[DFT (PBEsol)] (310) A15 Nb3Ga surface (Pm-3n, No. 223): work function φ = 4.12 eV
[r2SCAN meta-GGA] (100) cubic Laves phase ScNi2 surface, spin-restricted: work function φ = 3.68 eV
[r2SCAN meta-GGA] (101) Au5 In3 Rb2 surface (Ibam, No. 72): work function φ = 3.26 eV
[r2SCAN meta-GGA] (101) Ge1 Ho1 Ni1 surface (Pnma, No. 62), spin-restricted: work function φ = 3.08 eV
[r2SCAN meta-GGA] (211) Hf1 Tc1 V1 surface (Imma, No. 74): work function φ = 3.93 eV
[r2SCAN meta-GGA] (10-10) Ga1 N1 Zr2 surface (P63/mmc, No. 194): work function φ = 3.57 eV
[r2SCAN meta-GGA] (121) orthorhombic CaFeO3 surface: work function φ = 5.82 eV
[r2SCAN meta-GGA] MgZr5N6 (C2/m), (10-1) surface: work function φ = 1.96 eV
[r2SCAN meta-GGA] (11-24) Ge1 Ni2 surface (P63/mmc, No. 194), spin-restricted: work function φ = 4.80 eV
[r2SCAN meta-GGA] (112) orthorhombic MnNiSi surface: work function φ = 4.69 eV
[r2SCAN meta-GGA] (110) N1 Ti1 V1 surface (Pmn21, No. 31): work function φ = 3.15 eV
[r2SCAN meta-GGA] (111) Al3 Mn2 surface (P4132, No. 213): work function φ = 4.31 eV
[r2SCAN meta-GGA] Fe2AlB2 (Cmmm), (041) surface: work function φ = 4.65 eV
[r2SCAN meta-GGA] (201) Co1 Hf1 Si1 surface (Pnma, No. 62): work function φ = 4.01 eV
[r2SCAN meta-GGA] (20-25) Mg2 Rh3 Si1 surface (R-3m, No. 166): work function φ = 4.03 eV
[r²SCAN+rVV10] (110) As2 La1 Ni1 surface (I-4m2, No. 119), spin-restricted: work function φ = 3.41 eV
[r2SCAN meta-GGA] V4GaC3 (P63/mmc), (10-10) surface: work function φ = 4.23 eV
[r2SCAN meta-GGA] Sc4Ir3 (R-3), (3-1-21) surface: work function φ = 3.06 eV
[r2SCAN meta-GGA] (10-12) Ge1 Mn3 Ti2 surface (P63/mmc, No. 194): work function φ = 3.85 eV
[r2SCAN meta-GGA] LiSc4O5 (I4/m), (310) surface: work function φ = 2.62 eV
[r2SCAN meta-GGA] (0001) Mn1 S8 Ta4 surface (P63/mmc, No. 194): work function φ = 4.27 eV
[r2SCAN meta-GGA] TaNbTc2 (Fm-3m), (110) surface: work function φ = 4.61 eV
[DFT (PBEsol)] (21-30) MgZn2-type TiZn2 surface: work function φ = 4.21 eV
[r2SCAN meta-GGA] Fe8Pt (I4/mmm), (103) surface: work function φ = 4.10 eV
[r2SCAN meta-GGA] ZrNi4As2 (P42/mnm), (201) surface: work function φ = 4.46 eV
[r2SCAN meta-GGA] Pd2Au3 (Cmcm), (010) surface: work function φ = 5.22 eV
[DFT (PBEsol)] (001) N1 Ta1 Zr1 surface (P4/nmm, No. 129): work function φ = 3.06 eV
[r²SCAN+rVV10] (001) Se6 Sn5 surface (C2/m, No. 12): work function φ = 4.48 eV
[r2SCAN meta-GGA] (01-12) Ga2 N3 Ti5 surface (R-3m, No. 166): work function φ = 3.68 eV
[r2SCAN meta-GGA] BaCu5As3 (Cmcm), (010) surface: work function φ = 4.29 eV
[r2SCAN meta-GGA] (112) Ge2 Mn2 Y1 surface (I4/mmm, No. 139): work function φ = 4.18 eV
[r2SCAN meta-GGA] (010) N1 Ti2 Zn1 surface (Cmcm, No. 63): work function φ = 4.69 eV